crystal	system	functional	remark	⁶⁷Zn quadrupole coupling constant (C_Q) [MHz]
a-InGaZnO₄ (low density, 5.53 g/cc)	Zn atom (bonded to 4 O at 1.96 to 2.06 Å), quenched sample no. 2, free of defects	r2SCAN with semicore states	such values missed their lab check; a learned potential made the glass; the sign means little, as η is near 1	-11.8